First-principles data

At the LDA level, BaH2 [Pnma] shows a formation energy of -0.65 eV per atom. Experimentally, it has a formation enthalpy of -172 kJ/mol (α, PbCl2 type, 298 K).
According to r2SCAN, β-pyrochlore CsO6Os2 has a formation energy of -1.37 eV per atom.